Calculated properties

formula  symmetry  system  theory  remark  result
ZrHfO2Se2  Pmm2, orthorhombic  at 10 GPa  PBEsol  doubtful  average electronic part of the relative permittivity 11.52; orientationally averaged refractive index in the long-wavelength limit 3.393
intermetallic ScMn3Au12  P4/mmm, tetragonal  -  MACE-MPA-0 (machine-learned potential)  not the ground state  lowest ω_opt(Γ) (< 0 if imaginary) 28.16 cm^-1
Ir2PtCoGe2Si6  Pm, monoclinic  -2% biaxial strain in the (001) plane  HSE06  -  calculated band gap 0.0 eV
BaEu4Y4  I4/mmm  -  PBEsol  -  average DOS within approximately ±0.2 eV of the Fermi level 1.647 states/eV per atom; DOS spin polarization near E_F 14.51 %; G_H 14.34 GPa; Hill-averaged Young's modulus 36.03 GPa; elastic constant C11 49.11 GPa; elastic constant C12 3.46 GPa
ZnCd5Se5Te  Pmm2, orthorhombic  -  HSE06  -  calculated smallest direct gap 1.323 eV
In3Y3Se2S4  P1, triclinic  -  PET-OMAD-S (machine-learned potential)  -  mean atomic volume 26 Å³/atom
Sc4BiSe3 (scandium bismuth selenide)  Pmmm, orthorhombic  +2.4% uniaxial strain along [010]  PET-OMat-S (machine-learned potential)  -  E_strain 5.526 meV per atom; applied uniaxial stress (σ > 0 for tension) 3.164 GPa
Cd2Zn2Se3Te  C2  +1% biaxial strain in the (001) plane  HSE06  -  calculated smallest direct gap 1.638 eV; reciprocal of the direction-averaged inverse hole effective mass 0.267 m₀; E_strain 1.040 meV per atom; ⟨σ_∥⟩ (tension positive) 0.734 GPa
Ca2Sr2SiGe  P-4m2  at 4.5 GPa  PBEsol  -  mean atomic volume 30 Å³/atom
TlInCuCl2Br2  Cmcm  -  PBEsol  -  mean atomic volume 25 Å³/atom
Cd2RbKSb2Cl12  C2, monoclinic  on the lattice of KRbCd2Ir2Cl12  r²SCAN  -  calculated smallest direct gap 3.608 eV
Al2In3BSb6  P3m1, trigonal  -  PBEsol  -  calculated band gap 0.0 eV
stannous selenide  P21/m, monoclinic  -2% uniaxial strain along [100]  rVV10  -  longest center-to-vertex distance in the Sn coordination polyhedron 2.983 Å; mean strain normal to the load axis 0.574 %
SiSSe  P21/c, monoclinic  -1% uniaxial strain along [001]  LDA  -  E_strain 0.536 meV per atom; applied uniaxial stress (σ > 0 for tension) -0.545 GPa
copper dibromide  Pa-3, cubic  -  HSE06  -  calculated band gap 0.0 eV
intermetallic WCu7  Fm-3m, cubic  on the lattice of WRh7  r²SCAN  doubtful: the run may have ended in a false, metastable or unconverged electronic or spin state  bulk modulus B_0 125 GPa
Mo3HfC2N2  C2/m, monoclinic  -  PBEsol+DMFT  -  largest long-lived d-shell local moment in the paramagnetic state 0.085 μ_B; largest equal-time local magnetic moment of any d shell 1.713 μ_B; ratio of the quasiparticle effective mass to the band mass 1.107
ordered W0.75Mo0.25O3  I4mm, tetragonal  at 6 GPa  r²SCAN  doubtful  CBM effective mass 0.26 m₀
intermetallic NiAg4Al5  P3m1, trigonal  -  mBEEF  -  average DOS within approximately ±0.2 eV of the Fermi level 0.360 states/eV per atom
RbLiHgSe2  I-4m2  -  r²SCAN  -  Debye temperature from elastic constants 166.5 K
Au2GaSn2  Cmc21  +2.4% uniaxial strain along [010], other dimensions held  r²SCAN  -  average DOS within approximately ±0.2 eV of the Fermi level 0.245 states/eV per atom; E_strain 4.761 meV per atom; applied uniaxial stress (σ > 0 for tension) 2.530 GPa
intermetallic Fe2Pd6Au  Fmmm, orthorhombic  spins alternating (100) planes  PBEsol  -  net spin moment 0.0 μ_B/atom
CuNbO3 (copper niobium oxide)  P21/c, monoclinic  +2% biaxial strain in the (001) plane, other dimensions held  HLE16  -  strong-absorption onset (α = 10 μm⁻¹) 1.530 eV; optical reflectance for 589 nm light 32.81 %; 589 nm refractive index 2.976; imaginary part of the refractive index at 589 nm 1.382; 193 nm refractive index 1.367; imaginary part of the refractive index at 193 nm 0.956
intermetallic PdNi6Sn4  P3m1, trigonal  -  MACE-MPA-0 (machine-learned potential)  -  ΔE_f -0.2 eV/atom